Computed values

| compound | space group | system | theory | remark | result |
|---|---|---|---|---|---|
| Ag2V3S6Te | P-62m | N substituting for S (4-fold site), 16.7% N | LDA | - | electronic density of states near the Fermi level (within about 0.4 eV) 0.514 states/eV per atom |
| MoAl₅ | R3̄c | Hg on the Al site (next to 9 Al and 3 Mo), 1 of 40 replaced | HSE06 | - | electronic density of states near the Fermi level (within about 0.4 eV) 0.181 states/eV per atom |
| TaMn₂B₄ | Immm | C on the B site (3-fold site), 1 of 20 replaced | HSE06 | - | electronic density of states near the Fermi level (within about 0.4 eV) 0.203 states/eV per atom; spin polarisation of the electronic states near the Fermi level 9.82 %; total spin magnetic moment of the cell 26.42 μB; largest single-site spin moment (m_max) 2.958 μB |
| HfPd₃Te₇Se | P3m1 | Pb on the Pd site (site 3 of 3), 1 of 9 replaced | r2SCAN+rVV10 | - | electronic density of states near the Fermi level (within about 0.4 eV) 0.377 states/eV per atom |
| AuAg₂GeSe₄ | I4̄ | Cd on the Ag site (site 2 of 2), 1 of 8 replaced | HSE06 | - | electronic density of states near the Fermi level (within about 0.4 eV) 0.406 states/eV per atom |
| MoRuGe₄ | P2₁/m | - | rev-vdW-DF2 | - | electronic density of states near the Fermi level (within about 0.4 eV) 0.429 states/eV per atom |
| cubic perovskite BaNbO₃ | - | Ca on the Ba site, 1 of 8 replaced | HSE06 | doubtful | electronic density of states near the Fermi level (within about 0.4 eV) 0.246 states/eV per atom |
| MgFe₆P₄ | P6̄m2 | - | TM | - | electronic density of states near the Fermi level (within about 0.4 eV) 0.930 states/eV per atom |